According to r²SCAN, HfAu2 (I4/mmm) has a volume of 18 Å³/atom.
According to PBEsol, Zn$_4$MgS$_4$Te (R3m, #160) (on the lattice of CdZn4S4Te) has a computed band gap of 0.2 eV.